DFT results

Compound; Symmetry; System; Theory; Remark; Result
Mg2CuAlSe4; I-42m; -; DFT-PBEsol; -; "mh* (harmonic average over directions) 0.600 m_0; shear modulus (VRH average) 19.58 GPa; E_VRH 52.83 GPa; elastic tensor component C11 73.06 GPa; elastic tensor component C12 50.42 GPa"
CSe2 (carbon diselenide); P42/mnm; P = 1 GPa; DFT (LDA); doubtful; mh* (harmonic average over directions) 0.747 m_0